Computed values

RuSbAs (space group P21/c, monoclinic) by r2SCAN meta-GGA → formation energy -0.3 eV per atom
Cu3Mg2In3Si4S16 (space group P-4, tetragonal) by r2SCAN meta-GGA → shear modulus 22 GPa, Young's modulus 56 GPa
CuBSeS (space group Pna21, orthorhombic) by HSE06 hybrid DFT → calculated band gap 2.8 eV
HoCoC2 (space group Amm2, orthorhombic) by r2SCAN meta-GGA → formation energy -0.4 eV per atom
Ge2P2Se6 (space group Pc, monoclinic) by HSE06+D3 → calculated band gap 2.2 eV
RbKLi2Mn4As4 (space group P4/nmm, tetragonal) by r2SCAN meta-GGA → calculated band gap 1.1 eV
KTi6C4O4 (space group P21/m, monoclinic) by r2SCAN meta-GGA → density 4.04 g/cm³, energy above competing phases 16 meV/atom, states at Fermi level 0.13 per eV per atom
Zr15MoO6N18 (space group R3), neutral N vacancy by r2SCAN meta-GGA → change of the net moment by a vacancy 1 μB
HgCd35Te28Se8 (space group P-4m2, tetragonal) by r²SCAN+rVV10 → magnetic moment 0.0 μB per atom
Na8Ba3SrMg4(PO4)8 (space group P-3, trigonal) by GGA-PBEsol → density 3.82 g/cm³
RbThS2 (space group R-3m), (10-11) surface by r2SCAN meta-GGA → work function 1.6 eV
Al by r2SCAN meta-GGA → formation energy 0.0 eV per atom
WCo4GeB2 (space group I4/mcm, tetragonal) by r2SCAN meta-GGA → calculated band gap 0.0 eV
KMo2O4 (space group P-1) by r2SCAN meta-GGA → density 5.18 g/cm³, energy above competing phases -4 meV/atom, cohesive energy 5.43 eV/atom
MgMn3Au2Te12 (space group P2/m) by r2SCAN meta-GGA (remark: the magnetic order is undecided) → magnetic moment 0.7 μB per atom
Lu2Sn2O7 (space group Fd-3m, cubic) by r2SCAN meta-GGA → bulk modulus 192 GPa
WSi2N4 (space group P63/mmc) by HSE06 hybrid DFT → magnetic moment 0.0 μB per atom
cubic diamond (C) by HSE06 hybrid DFT → formation energy 0.1 eV per atom; vs measured: formation enthalpy 1.9 kJ/mol (diamond)
corundum-type Cr2O3(01-12) surface by r2SCAN meta-GGA → adsorption energy of whole H2 in r2SCAN -0.28 eV
Ca5Zn3Ge4O16 (space group P-1, triclinic) by r2SCAN meta-GGA → shear modulus 45 GPa, Young's modulus 118 GPa
SrCoSi (space group P4/nmm) by GGA-PBEsol → density 4.42 g/cm³, energy above competing phases -30 meV/atom, states at Fermi level 0.53 per eV per atom
Sn2Te5 (space group R-3m, rhombohedral) by r²SCAN+rVV10 → volume 32 Å³ per atom
LiPt5Cu3(0001) surface (space group P-3m1, trigonal) by RPBE → adsorption energy of O by RPBE 1.97 eV
Co2TiGe (space group Fm-3m), elements: metals by r2SCAN meta-GGA → energy of the cheapest swap of two unlike atoms 2.73 eV